Simulation summary

crystal	space group	system	functional	remark	result
HfZrO4	Pc	C on O's site next to N on O's site, polar orthorhombic phase, Hf and Zr in alternate (001) planes, charge 0, spin 1/2, on the O site with 2 Hf and 2 Zr at a mean 2.19 Å and the O site with 2 Hf and 2 Zr at a mean 2.19 Å, about C1 symmetry, nucleus: N with 1 C at 1.43 Å, 2 Zr at 2.15 to 2.17 Å and 2 Hf at 2.41 to 2.56 Å, part of the defect, 1.43 Å from the atom with the most spin	HSE	-	¹⁴N A-tensor eigenvalue of smallest magnitude -4.78 MHz; intermediate-magnitude principal value of the ¹⁴N hyperfine tensor -4.92 MHz; largest-magnitude principal component of the nitrogen-14 hyperfine interaction 19.1 MHz; core polarisation term of the ¹⁴N isotropic HFCC -7.48 MHz
wurtzite AlN	P6₃mc	Ca_Al–Y_Al center, charge +1, spin 1, about Cs symmetry, nucleus: Al with 4 N at 1.85 to 1.95 Å, 1.95 Å from the atom with the most spin, mean of 2 alike	HSE	-	e²qQ/h of ²⁷Al 9.65 MHz; η_EFG 0.61; spin density integrated over the atom's Voronoi cell -0.001 electrons; s-projected spin magnetization within the atom's PAW sphere -0.002 electrons; N_p↑ − N_p↓ in the atom's PAW sphere -0.005 electrons; atomic d spin population ρ_d (PAW sphere) 0.003 electrons
(101) face of alpha-cristobalite SiO₂ carrying 4.9 hydroxyls per square nanometre as single silanols	-	O atom (in C5H12CuNO; bonded to C and Cu; accepting an H bond from O) of the adsorbed product of the step O-H* + Cu(dmap)2 → O-Cu(dmap)* + Hdmap (dmap = 1-dimethylamino-2-propoxo), at a coverage of 0.61/nm²	r2SCAN ΔSCF on r2SCAN+rVV10 geometries	not checked against measurements; the product may have lower forms	O 1s BE shift from O with 2 bonded H neighbors in H₂O vapor -2.85 eV; ΔBE_initial(O 1s) vs. O bonded to 2 H in H₂O(g) 0.43 eV; O 1s core-level shift minus its initial-state part, relative to O bonded to 2 H in gas-phase H₂O -3.28 eV
cubic ordered Ga₀.₈₇₅Al₀.₁₂₅As	F4̄3m	Rh_Al, ordered phase of the alloy	DD-RSH-CAM	spin-orbit coupling matters here, and is left out; less sure for a partly filled d or f shell; a lower state may be missing; a charge may not be stable	donor level (+/0) above E_v 0.55 eV; donor level (+/0) below E_c 1.16 eV; acceptor level (0/-) above E_v 0.62 eV; acceptor level (0/-) below E_c 1.09 eV
hydrogen-passivated Si(111) surface with one H per outermost Si atom	-	O atom (in C2H2F3O2; bonded to C, and to Si of the surface) of reacted CF3COOH (turned into C2H2F3O2 (with H from the slab, on Si)), at a coverage of 0.87/nm²	HSE06 ΔSCF on r2SCAN+rVV10 geometries	not checked against measurements; other products may be lower	chemical shift ΔE_b of the oxygen 1s binding energy relative to oxygen bonded to carbon in CF₃COOH vapour -2.67 eV
3C-SiC	F4̄3m	Fe_Si, spin state with total moment 4 μB for defect charge 0 and 5 μB for defect charge -1	r2SCAN + one-dimensional multiphonon theory with HSE06 coupling	other routes probably dominate; such values missed their lab check badly, and real capture can be far faster	electron-capture cross section of the 0 charge state at 300 K, direct multiphonon process 3.6e-17 cm²
bare tantalum (110) substrate	-	band of the skeletal bend at CH bonded to two C and Ru (mixed with the skeletal bend at Ru bonded to five C and four Ta; bend of CH bonded to two C and Ru; the higher in wavenumber of 2 such; 2 modes per cell) at the reacting site after the step RuCp2 → Ru(C5H5)* + C5H5*, A_cell = 1.2 nm²	GGA-PBEsol	not checked against measurements; the product may have lower forms	IR band intensity per simulation cell (electric field along the surface normal) 0.1 km/mol
tetragonal HfSiO₄	I4₁/amd	N_O–N_O center, charge +1, spin 1/2, about C1 symmetry, nucleus: Hf with 7 O at 2.09 to 2.28 Å and 1 N at 2.39 Å, 3.27 Å from the atom with the most spin	r2SCAN on HSE06 geometries	a lower, rearranged state exists	spin density integrated over the atom's Voronoi cell 0.028 electrons
aminated m-HfO₂(001) (3.8 μ-NH₂ nm⁻², 3.8 μ-OH nm⁻²)	-	C atom (in CO2; bonded to 2 O, and to N of the surface) of reacted CO2 (turned into CH2NO2 (with NH2 from the slab, on Hf)), at a coverage of 0.95/nm²	r2SCAN ΔSCF on r2SCAN+rVV10 geometries	its lab check passed, but had no case like this; the surface is metastable, as it has a lower form; other products may be lower; less sure, as electrons probably drifted into a level that the hole pulls down	C 1s core-level binding energy (CLBE, from the surface's pre-adsorption vacuum level, aligned to one measured peak) 294.26 eV
cubic Mo	Im3̄m	Cl occupying an interstitial site at a ⟨100⟩ dislocation of edge character, b = ⟨100⟩, line direction ⟨011⟩, slip plane (011), defect spacing of 8.9 Å along the line	r2SCAN on PBEsol geometries	this method missed its lab check in other metals	segregation energy to the dislocation, sign chosen so that positive means attraction 6.59 eV
reaction Rh(acac)(cod)* → Rh(acac)* + cod* on Rh(111) precovered with 5.7 CO per nm²	-	1.57 nm² cell, acac: acetylacetonate, cod: 1,5-cyclooctadiene	harmonic transition-state theory on optB88-vdW//rev-vdW-DF2	the same calculation in rev-vdW-DF2 missed its lab check on clean surfaces' barriers; only an estimate, as no saddle converged; may be too fast, as any rise to the separated fragments isn't counted	log10 of the forward rate coefficient in s⁻¹ at 200 °C -11.7; log10 of the forward rate coefficient in s⁻¹ at 300 °C -7.2; log10 of the forward rate coefficient in s⁻¹ at 400 °C -3.9; log10 of the unblocked reaction probability per gas-surface encounter at 300 °C (no blocking by the layer) -0.3
gaseous SiMe2Ph	-	name: dimethyl(phenyl)silicon	G0W0@ωB97X-D3(BJ)//ωB97X-D3(BJ)	not checked against measurements	BE of occupied level 13 (levels counted from the highest, degeneracies grouped) 15.0 eV; BE of occupied level 14 (levels counted from the highest, degeneracies grouped) 15.8 eV; BE of occupied level 15 (levels counted from the highest, degeneracies grouped) 17.3 eV; BE of occupied level 16 (levels counted from the highest, degeneracies grouped) 19.4 eV; BE of occupied level 17 (levels counted from the highest, degeneracies grouped) 22.1 eV; BE of occupied level 18 (levels counted from the highest, degeneracies grouped) 22.6 eV
hexagonal TaSi₂	P6₂22	free-standing wire, 0.97 nm across and running along [101̄0],, 42-atom Ta₁₄Si₂₈ repeat unit	PBEsol on rescaled r2SCAN geometries	this method missed its lab check on elements' work functions; partly reconstructed from the ideal cut	work function Φ 4.41 eV
HfO₂/SiO₂/Si₀.₇₅Ge₀.₂₅(001) (channel strained to Si)	-	Si atom (bonded to 3 Si at 2.37 to 2.38 Å; 2.1 Å from the defect's centre; 7.4 Å into the Si0.75Ge0.25 from the Si0.75Ge0.25/SiO2 interface at the channel's lower face) at a Si vacancy (charge -2; 7.3 Å into the Si0.75Ge0.25 from the Si0.75Ge0.25/SiO2 interface at the channel's upper face) in a stack	HSE06 ΔSCF	atoms' shifts narrowly missed their lab check; one small model of the interface; the alloy is an ordered stand-in; an unsure alignment; the frozen core made Si's shifts 12% too large in test molecules; not converged with the cell's size	Si 2p core-level shift relative to the mean binding energy inside defect-free Si₀.₇₅Ge₀.₂₅ -1.32 eV
gaseous IF4	-	name: iodine tetrafluoride	binary-encounter-Bethe (BEB) theory on G0W0 levels//ωB97X-D3(BJ)	this method missed its lab check	maximum total electron ionization cross section σ_max 8.78 Å²
cyclic surface species cyclo[CH₂CH₂CH₂CH₂CH₂CH₂] on the mixed aluminum/ruthenium-terminated RuAl(110) face	-	-	detailed balance with unit sticking on optB88-vdW//rev-vdW-DF2	the same calculation in rev-vdW-DF2 missed its lab check on binding energies	common logarithm of the desorption rate coefficient k_des in s⁻¹ at 200 °C 7.0; common logarithm of the desorption rate coefficient k_des in s⁻¹ at 300 °C 8.4; common logarithm of the desorption rate coefficient k_des in s⁻¹ at 400 °C 9.4
polar orthorhombic (Pca21) Hf₀.₅Zr₀.₅O₂ with Mg on 3.12% of the cation sites and Ta on 6.25% of the cation sites	-	zero stress, one Zr₁₅Hf₁₄Ta₂MgO₆₄ special quasirandom structure (SQS)	HSE	not checked against measurements	bulk modulus (Voigt–Reuss–Hill average) 206 GPa; shear modulus (Voigt–Reuss–Hill average) 110 GPa
orthorhombic YF₃	Pnma	Pᵢ	G0W0@r2SCAN + r2SCAN relaxation energies	a lower state may be missing; the host's gap may be too narrow; not converged with the cell's size; not checked against measurements	donor level (+/0) above E_v 6.62 eV; acceptor level (0/-) above E_v 7.31 eV; transition level (-/3-) above E_v 8.70 eV
Nb_Si defect 0.5 Å beneath the Si/Ti-terminated (131) surface of C54 TiSi₂	-	indexed with a < b < c	BEEF-vdW on rescaled rev-vdW-DF2 geometries	the same calculation in rev-vdW-DF2 missed its lab check on pure metals	ΔE_sub (Nb from Nb(s), Si to Si(s)) 0.34 eV; E_seg (vs. equivalent site 4.6 Å deep, negative when this site is preferred) -1.14 eV
S on Si's site with added H near the interface of pseudomorphic Si0.75Ge0.25 on Si(001)	-	at a depth of 3.3 Å in the Si₀.₇₅Ge₀.₂₅ from interface 1	r²SCAN	one site in one model; not checked against measurements	E_b (>0 bound) vs. interstitial H at 8.3 Å in Si₀.₇₅Ge₀.₂₅, E_F = E_VBM(Si₀.₇₅Ge₀.₂₅) 1.49 eV; binding energy of H (positive for bound) referenced to the H interstitial 8.3 Å deep in Si₀.₇₅Ge₀.₂₅, E_F at midgap of Si₀.₇₅Ge₀.₂₅ 1.70 eV; energy gained by moving H from an interstitial site 8.3 Å into Si₀.₇₅Ge₀.₂₅ to the bound site, E_F at the conduction-band edge of Si₀.₇₅Ge₀.₂₅ 1.31 eV
amorphous HfO2 on amorphous In3GaZn2O8	-	Zn atom (bonded to 2 O at 1.96 to 2.06 Å and 1 Hf at 3.06 Å; 1.5 Å from the defect's centre; 1.0 Å into the amorphous In3GaZn2O8 from the interface) at an O vacancy (charge 0; 0.1 Å into the amorphous HfO2 from the interface) in a stack	r2SCAN ΔSCF on HSE06 geometries	atoms' shifts narrowly missed their lab check; one small model of the interface	Zn 2p BE shift vs. the same atom without the defect -0.29 eV
reaction Ni(iPr-dad)2* → Ni(iPr-dad)* + iPr-dad* on Ni/Si-terminated NiSi(111) precovered with 2.6 H per nm²	-	1.54 nm² cell, iPr-dad: 1,4-diisopropyl-1,4-diazabutadiene	rev-vdW-DF2	the layer rearranges into a higher form than its reference, and a lower one may exist; DFT didn't follow the whole path; the saddle is mainly another motion than the bond's breaking	Ni–N distance in the transition state, breaking bond 2.22 angstrom; abs(ν_imag) at the TS, rigid slab 59 1/cm; net Bader charge of the adsorbate at the transition state -1.01 e; ZPE difference between transition state and initial state -0.05 eV
third transition state in the aqueous cleavage of the Si-N bond of Si(NH2)2(OH)-NHSiH3 (a cluster model of silicon nitride) by NH2OH (by its O)	-	3 further explicit waters, etchant at 1 mol/L, associative path; at this point: H transfer	ωB97M-V/SMD//B3LYP-D4	-	WBI(Si–N_leaving) 0.52; intrinsic atomic orbital partial charge on the central silicon atom 1.76 e; leaving-nitrogen IAO charge -1.03 e
amorphous Ga-Zn oxide (Ga:Zn = 1:2)	-	Ga atom (bonded to 4 O at 1.84 to 1.90 Å), defect-free, quenched sample 6	r2SCAN with semicore states	such values missed their lab check; a learned potential made the glass	⁷¹Ga QCC (C_Q) 19.2 MHz
a-InGaO (In:Ga = 2:1)	-	Ga atom (bonded to 5 O at 1.88 to 2.02 Å), undefected host, quenched structure no. 7	r2SCAN with semicore states	such values missed their lab check; a learned potential made the glass	⁷¹Ga QCC (C_Q) 16.4 MHz
As vacancy with added NH near the interface of Al2O3 on cation-terminated In0.5Ga0.5As(001)	-	2.0 Å beneath interface 1 in In₀.₅Ga₀.₅As, upper cation-terminated (001) In₀.₅Ga₀.₅As–Al₂O₃ interface	r²SCAN	one site in one model; one charge is only metastable; the same calculation in HSE06 missed its lab check	+1/0 CTL relative to the In₀.₅Ga₀.₅As VBM 1.03 eV; +1/-1 CTL relative to the In₀.₅Ga₀.₅As VBM 0.77 eV; 0/-1 CTL relative to the In₀.₅Ga₀.₅As VBM 0.50 eV
In-Ga-Zn oxide (amorphous, 2:1:1 metal atomic ratio)	-	O atom (bonded to 1 In and 2 Ga; 3.51 Å from the defect) at an O vacancy with one H 2.3 Å away (charge -1; as H on metal; the missing O was bonded to 1 In and 2 Ga; the metals nearest to the vacant site are Ga at 1.7 Å, In at 1.7 Å, Ga at 2.2 Å, Zn at 3.2 Å and In at 3.2 Å)	HSE06 on r2SCAN geometries	such values missed their lab check; a learned potential made the glass; it may ionize in a larger cell; metals trap two of the electrons, and in HSE06 such forms are almost never as stable as charge +1	¹⁷O quadrupolar coupling constant C_Q 4.96 MHz
interstitial O near the interface of SiO₂ on the polar faces of 4H-SiC	-	2.0 Å into the amorphous SiO2 from interface 2, the C face, (000-1), of 4H-SiC against SiO2, bonded to 1 O + 1 Si at charge 0, bonded to 2 Si at charge -2, Fermi level at the VBM of 4H-SiC, against O2 molecules	HISS	one site in one model; its rebonding leaves an atom further out short of a bond; its depth differs with its charge; not checked against measurements	formation energy of the -1 charge state 2.71 eV
rutile SnO2	P42/mnm	Au on Sn's site, charge 0, spin 1/2, about C2h symmetry	r2SCAN on HSE06 geometries	-	total gold spin population 0.41 electrons; total oxygen spin population 0.58 electrons; total tin spin population 0.01 electrons
InGaZnO₄:W (R3m) at a doping concentration of 4.9×10²⁰ cm⁻³ (4% of Ga replaced)	-	Ga and Zn in separate layers, periodic neutral dopants, undoped r2SCAN lattice, site symmetry 3m, no SOC	LAK on r2SCAN geometries	the same calculation in HSE06 missed its lab check; another form is close in energy, and other methods may prefer it	Burstein–Moss shift ΔE_BM (undoped host, rigid bands, same electron concentration) 0.766 eV; electron optical mass (pristine host, rigid-band model, same carrier concentration) 0.359 m0; bare plasma frequency ω_p of the pristine host under rigid-band n-type doping to the same carrier density 1.37 eV
Ta(CH₃)₃Cl₂* → Ta(CH₃)₂Cl₂* + CH₃* on Al-terminated Al₃Ta(110) with 17.2 preadsorbed Al atoms/nm²	-	lateral cell area: 1.4 nm²	rev-vdW-DF2	this method missed its lab check on clean surfaces' barriers; it binds differently on the clean surface; DFT didn't follow the whole path; the clean surface's value is doubtful	transition-state energy relative to that on the clean surface, both referenced to the gas phase 0.41 eV
interstitial H in amorphous In-Ga-Sn oxide (In:Ga:Sn = 1:1:1)	-	-	HSE	a learned potential made the glass; not checked against measurements; some of its traps are shallow in r2SCAN, and may ionise in a larger cell	standard deviation over sites of the energy difference ΔE (hydroxyl adjacent to two trapped electrons minus hydride) at charge -1 0.22 eV